Computed values

Crystal & Case & Theory & Remark & Core-level O 1s binding energy (from the vacuum level of the adsorbate-free surface, calibrated to one measured line) [eV] & Core-level O 1s binding-energy shift (relative to the substrate's own line) [eV] & Initial-state part of the O 1s shift (relative to the substrate's own line) [eV] & Final-state (screening) part of the O 1s shift (relative to the substrate's own line) [eV] \\
\hline
α-cristobalite SiO2(101) with 4.9 single silanols per nm² & surface O atom (bonded to Si, and to Zn of the adsorbate; 0.2 Å below the adsorbate-free surface's top heavy atom) beside the adsorbed product of the step Zn-O-H* + Hf(NMe2)4 → Zn-O-Hf(NMe2)3* + HNMe2 (earlier: ZnMe2 binds at O-H and loses Me as CH4, then H2O replaces the grafted group's Me with OH, releasing CH4), coverage 0.61 per nm² & r²SCAN ΔSCF on r²SCAN+rVV10 geometries & its lab check passed, but had no case like this; the product may have lower forms & 536.09 & -1.88 & -1.35 & -0.53 \\